DFT results

## Pr1 Sn2 (No. 65)
GGA-PBEsol results
density of states within about 0.2 eV of the Fermi energy: 2.271 states/eV per atom
spin polarisation of the electronic states near the Fermi level: 76.50 %
largest local magnetic moment (spin contribution): 2.080 μB

## Sc2 Se1 Te1 (No. 187), neutral Se antisite on the Te site, 48-atom supercell
r2SCAN meta-GGA results
average outward displacement of the defect's nearest neighbors: -0.129 angstrom
maximum displacement of a host atom from its unrelaxed position: 0.132 angstrom

## Mg3In2Sn3 (P-1), Cd substituting for Sn (next to 4 In, 6 Mg and 2 Sn), 1 in 12
GGA-PBEsol results
energy of substitution: 0.12 eV

## alpha-PbO2-type GeO2 (No. 60)
GGA-PBEsol results
50th-percentile optical transition energy: 9.993 eV

## C1 Mo3 N3 Ta1 (No. 156), neutral C antisite on the N site (site 2 of 3), 32-site supercell, all Δμ = 0 relative to the elemental phases
GGA-PBEsol results
E_f: 0.92 eV

## Co1 Ru5 Sc6(001) surface (No. 71), film 6.7 angstroms in thickness
vdW-DF-cx results
remark: doubtful: it includes the strain energy of another functional's geometry
specific surface energy: 2.41 J/m2

## Cd2 Mg3 O6 Zn1 (No. 8)
GW (G₀W₀@r2SCAN) results
calculated band-gap energy: 2.69 eV

## Al3 As2 In2 P3 (No. 44)
GGA-PBEsol results
volume: 23.2 A^3/atom

## Ta2W3Mo4 (P-3m1), (11-20) surface, 4.5 Å film
r2SCAN meta-GGA results
density of states within about 0.2 eV of the Fermi energy: 0.823 states/eV per atom

## Bi3 Yb4 (No. 220)
HISS results
density of states within about 0.4 eV of the Fermi energy: 0.511 states/eV per atom

## Bi1 Br1 Se1, neutral Bi antisite on the Br site in a sheet, 36-atom supercell
sX-LDA results
remark: doubtful
CBM depth below vacuum: 5.21 eV

## Al1 Ga1 N1 P1 (No. 115), C at the N position, 1/8 substitution
DFT-LDA results
remark: doubtful: it includes the strain energy of another functional's geometry
energy of substitution: 2.95 eV

## Ba1 F6 V2 (No. 162), neutral H interstitial, 27-site supercell, all Δμ = 0 relative to the elemental phases
GGA-PBEsol results
remark: not the ground state
E_f: 0.01 eV

## Ge1 La4 P1 Te2 (No. 10), Br at the P position, 1/4 substitution
SG4 results
density of states within about 0.4 eV of the Fermi energy: 0.400 states/eV per atom

## C1 Ga2 Ti6 (No. 189), Nb at the Ti position (14-fold site), 1/18 substitution
DFT-LDA results
density of states within about 0.4 eV of the Fermi energy: 0.911 states/eV per atom

## CuGaTe2 (P3m1), (11-20) surface, 4.2 Å film
GGA-PBEsol results
ionization potential (IP): 5.13 eV